First-principles data

Task: estimate the optB88-vdW result for HfPtS2Se2 (P2/m, No. 10).
Answer: volume per atom 22.8 Å^3/atom

Task: estimate the LDA result for PbCdTe2 (R-3m, No. 166).
Answer: volume per atom 29.1 Å^3/atom